Formula, Space group, Case, Theory, Result, experiment
rock-salt SnSe, Fm-3m, -, DFT-r2SCAN, cell parameter a 6.009 angstrom; ρ 6.051 g/cm³; average nearest-neighbor distance 3.005 angstrom; mean bond length at the Sn site for 6-fold coordination 3.005 angstrom, "a = 6.02 Å (cF8); SnSe (orthorhombic, Pnma): density 6.18 g/cm³"
In3NPAs, P3m1, -, DFT-PBE, cell parameter a 4.042 angstrom; unit cell dimension c 10.06 angstrom; ρ 5.417 g/cm³; average nearest-neighbor distance 2.397 angstrom; closest atom–atom distance 2.174 angstrom, -
AlGaSb2, Pmc21, "substitutional silicon impurity at the aluminum site, 1 in 8", DFT-PBEsol, cell parameter a 4.334 angstrom; b 7.539 angstrom; unit cell dimension c 7.090 angstrom; average nearest-neighbor distance at the 4-coordinate dopant site 2.615 angstrom; volume change per atom 0.173 %, -
InBiSb2Te6, Cm, -, PBE+D3(BJ), cell parameter a 20.09 angstrom; b 4.310 angstrom; unit cell dimension c 7.384 angstrom; ρ 6.984 g/cm³; average nearest-neighbor distance 3.004 angstrom; β (conventional cell) 97.52 deg, -
Ti3Hf2N5, I4/mmm, -, DFT-PBEsol, cell parameter a 3.077 angstrom; unit cell dimension c 21.65 angstrom, -
SnSi5C6, P3m1, "P substituting for C (site 6 of 6), 5.56% P", DFT-PBE, cell parameter a 3.211 angstrom; unit cell dimension c 15.84 angstrom; average nearest-neighbor distance at the 3-coordinate dopant site 2.224 angstrom; volume change per atom 3.251 %, -
Ti4Al2CN, P-3m1, -, DFT-PBE, cell parameter a 3.034 angstrom; unit cell dimension c 13.67 angstrom, -
gallium niobate (GaNbO4), Cmmm, -, DFT-PBEsol, cell parameter a 6.480 angstrom; b 6.690 angstrom; unit cell dimension c 3.013 angstrom; ρ 5.762 g/cm³; average nearest-neighbor distance 1.975 angstrom; closest atom–atom distance 1.970 angstrom, -